1. monoclinic ZrO2 [P21/c], N on O's site next to Nb on Zr's site, charge -1, spin 1/2, on the O site with 4 Zr at a mean 2.21 Å, about C1 symmetry, nucleus: Nb with 6 O at 2.03 to 2.28 Å and 1 N at 2.04 Å, part of the defect and with the most spin: DD-PBE0 on HSE06 geometries (remark: transition-metal guests' couplings missed their lab check; the orbital term is left out, and may be large) axial ⁹³Nb hyperfine coupling b (A∥ = a + 2b) -94.0 MHz